First-principles data

Pb$_2$Sn$_2$SeTe$_3$ (R3m, #160), -1% equibiaxial strain in (0001) by DFT (r2SCAN) => E$_{strained}$ − E$_{unstrained}$ 0.886 meV per atom, mean in-plane stress (negative in compression) -0.540 GPa
Si$_7$C (Pmm2, #25), -2.4% uniaxial deformation along [010] by DFT-PBEsol => E$_{strained}$ − E$_{unstrained}$ 6.010 meV per atom, tension-positive uniaxial stress -4.735 GPa
EuC$_2$ (I4/mmm, #139), +2% equibiaxial strain in (001) by PET-OMat-S (machine-learned potential) => E$_{strained}$ − E$_{unstrained}$ 6.026 meV per atom, mean in-plane stress (negative in compression) 2.774 GPa
HfZr2Co3Zn3In3 (Imm2), +0.5% biaxial strain in the (001) plane by DFT-PBEsol => E$_{strained}$ − E$_{unstrained}$ 0.245 meV per atom, mean in-plane stress (negative in compression) 0.503 GPa
cubic antiperovskite Ca$_3$GeO, +1.5% uniaxial deformation along [001] by DFT (LDA) => E$_{strained}$ − E$_{unstrained}$ 1.636 meV per atom, tension-positive uniaxial stress 1.874 GPa
BeCd$_2$O$_3$ (Imm2, #44), -1.6% equibiaxial strain in (001) by MACE-MPA-0+D3(BJ) (machine-learned potential) => E$_{strained}$ − E$_{unstrained}$ 2.385 meV per atom, mean in-plane stress (negative in compression) -1.959 GPa
Mg2CdSc6In3 (C2/m), +1.2% biaxial strain in the (100) plane by PET-MAD-S 1.6 (machine-learned potential) => E$_{strained}$ − E$_{unstrained}$ 1.773 meV per atom, mean in-plane stress (negative in compression) 1.054 GPa
hexagonal-diamond Ge (P63/mmc), +3% uniaxial strain along [1-100] by DFT (r2SCAN) => E$_{strained}$ − E$_{unstrained}$ 7.552 meV per atom, tension-positive uniaxial stress 3.854 GPa
CdZn$_2$In$_2$O$_6$ (R3m, #160), +1.5% equibiaxial strain in (11-20) by DFT-PBEsol => E$_{strained}$ − E$_{unstrained}$ 3.191 meV per atom, mean in-plane stress (negative in compression) 2.562 GPa
AgHg$_2$GaTe$_4$ (I-42m, #121), +2.4% (001) biaxial strain, out-of-plane dimension fixed by PET-OMAD-S+D3(BJ) (machine-learned potential) => E$_{strained}$ − E$_{unstrained}$ 10.81 meV per atom, mean in-plane stress (negative in compression) 2.215 GPa
ScGa$_2$Al$_2$N$_5$ (R3m, #160), +1% (0001) biaxial strain, out-of-plane dimension fixed by DFT-PBEsol => E$_{strained}$ − E$_{unstrained}$ 3.128 meV per atom, mean in-plane stress (negative in compression) 4.243 GPa
BaCaMgTe3 (Cmcm), +1.5% biaxial strain in the (100) plane by vdW-DF3-opt2 => E$_{strained}$ − E$_{unstrained}$ 2.161 meV per atom, mean in-plane stress (negative in compression) 0.692 GPa